Computed values

HfO2 in Pbcn, temperature: 300 | r2SCAN meta-GGA | lattice thermal conductivity along the c axis at room temperature (BTE, r2SCAN): 15.15 W/(m K) [measured: HfO2 (phase not stated): thermal conductivity 1.73 W/(m K) (ceramic)]
Al4SiC4 in Pnma, temperature: 300 | r²SCAN+rVV10 | lattice thermal conductivity along the c axis at room temperature (BTE, r2SCAN): 16.90 W/(m K)
HfSnO4 (hafnium tin oxide) in P2/c, temperature: 300, grain: 20 | r2SCAN meta-GGA | lattice thermal conductivity along the c axis at room temperature (BTE, r2SCAN): 18.41 W/(m K)
Mg2ZnO3 (magnesium zinc oxide) in Immm, temperature: 300 | r²SCAN+rVV10 | lattice thermal conductivity along the c axis at room temperature (BTE, r2SCAN): 18.33 W/(m K) | isotope effect P = κ_pure/κ_nat − 1 on the lattice thermal conductivity at room temperature in vdW-corrected r2SCAN: 2.7 %
ZrGe2O6 in P42/mnm, temperature: 300, grain: 20 | r²SCAN+rVV10 | lattice thermal conductivity along the c axis at room temperature (BTE, r2SCAN): 11.37 W/(m K)
Al2SiO5 in Pnnm, temperature: 300, grain: 1 | r²SCAN+rVV10 | lattice thermal conductivity along the c axis at room temperature (BTE, r2SCAN): 16.51 W/(m K) [measured: thermal conductivity 7.58 W/(m K) (andalusite, 293 K)]
LaSc3Te6 (lanthanum scandium telluride) in C2, temperature: 300 | r2SCAN meta-GGA | lattice thermal conductivity along the c axis at room temperature (BTE, r2SCAN): 1.87 W/(m K)
Cu2ZnSiTeSe3 in P1, temperature: 300 | r²SCAN+rVV10 | lattice thermal conductivity along the c axis at room temperature (BTE, r2SCAN): 5.13 W/(m K)